First-principles data

## CCCCO(a) → CCC(a) + CO(a) on the ruthenium (10-11) surface
RPBE//rev-vdW-DF2 results
activation barrier from the adsorbed reactant: 0.39 eV

## the reaction Ta(CH3O)5* → Ta(CH3O)4* + CH3O* on Al-terminated Al3Ta(110) precovered with 17.2 Al per nm², 1.86 nm² cell
rev-vdW-DF2 results
remark: this method missed its lab check on clean surfaces' barriers; the barrier may be too high, as the path starts above the reactants' lowest state
activation barrier from the adsorbed reactant: 0.80 eV
energy of the transition state relative to the gas-phase reactant: -1.35 eV

## the reaction cyclo[C(CHC)CHCHCHCHCH]* → cyclo[C(CC)CHCHCHCHCH]* + H* on Mo(111)
optB88-vdW//rev-vdW-DF2 results
remark: the same calculation in rev-vdW-DF2 missed its lab check
activation barrier from the adsorbed reactant: 1.07 eV

## fragmentation of surface-bound SiHOCH(CH₂N(CH₃)₂)(CH₃) into SiH and 1-dimethylamino-2-propanolate (dmap) adsorbates on NiSi₂(111) with silicon termination, dmap: 1-dimethylamino-2-propoxide
RPBE//rev-vdW-DF2 results
activation barrier from the adsorbed reactant: 0.27 eV

## the reaction CCHCO* → CHC* + CO* on Ir(211)
RPBE//rev-vdW-DF2 results
activation barrier from the adsorbed reactant: 0.35 eV

## AlHCl₂(a) → AlCl₂(a) + H(a) on Al₃Sc(111)-Al/Sc
RPBE//rev-vdW-DF2 results
activation barrier from the adsorbed reactant: 0.05 eV
energy of the transition state relative to the gas-phase reactant: -0.98 eV

## the reaction SiCl2OCH(CH2N(CH3)2)(CH3)* → dmap* + SiCl2* on Ni/Si-terminated NiSi(010) (axes b < a < c), dmap: 1-dimethylamino-2-propoxide
RPBE//rev-vdW-DF2 results
remark: the surface itself rearranges
activation barrier from the adsorbed reactant: 0.83 eV

## the reaction Nb(CH3O)* → Nb* + CH3O* on Si-terminated NbSi2(10-12)
rev-vdW-DF2 results
remark: this method missed its lab check; the surface itself rearranges; a much lower path may exist; an earlier saddle may be higher
activation barrier from the adsorbed reactant: 1.21 eV